Crystal	Symmetry	System	Functional	Remark	Result
copper dialuminide	I4/mcm, no. 140	Mg substitutional on Al (Mg<sub>Al</sub>)	GGA-PBEsol	not checked against measurements	relative formation energy of Mg (most stable site = 0) under extreme Cu-rich conditions, at which a native defect forms at no energy cost 0.00 eV; relative formation energy of Mg (most stable site = 0) under extreme Al-rich conditions, at which a native defect forms at no energy cost 0.00 eV; relative formation energy of Mg (most stable site = 0) at chemical potentials midway between the two limits 0.00 eV
iridium	Fm-3m, no. 225	bound vacancy–nitrogen pair, relative to the vacancy-free host, N adjacent to 3 Ir, NH<sub>3</sub> as N source and H<sub>2</sub> as by-product	r²SCAN+rVV10 on rescaled r²SCAN geometries	not checked against measurements	solution energy without ZPE correction 4.78 eV; E<sub>sol</sub> incl. r2SCAN ZPE 4.35 eV